First-principles data

We ran DFT-r2SCAN on rosiaite-type PbSb2O6 (at 5 GPa) and found that its (V − V_0)/V_0 is -4.651 %.
When Ba3SnO5 (#215) is calculated with DFT-HSE06, the crystal density is 5.490 g/cm^3, the mean NN distance is 2.293 Å, the lattice constant a is 5.695 Å and the Sn-site bond length averaged over the 4 nearest neighbours is 1.946 Å.
When BaSnSb2O8 (#12) is calculated with rSCAN (remark: doubtful: it includes the strain energy of another functional's geometry), the ΔH_f is -1.83 eV/atom.
We ran PET-OMat-S (machine-learned potential) on TiRhCoGa (F-43m) and found that its mean atomic volume is 13.5 Å³ per atom.